{"compound": "c-indium(III) oxide", "system": "nearest-neighbor Si_In–N_O pair, C1-symmetric defect with net charge +4", "method": "RPBE at r²SCAN's lattice", "remark": "the defect has a further local mode, which wasn't calculated", "average distance between the defect Si atom and 3 neighboring O atoms [Å]": 1.642, "average distance between the defect N atom and 2 neighboring O atoms [Å]": 1.474}